{"compound": "hafnium zirconium nitride Hf3ZrN3", "space_group": "R3m", "system": "(11-20) slab, 6.4 Å film", "method": "r²SCAN", "E_surf [J/m2]": 2.51}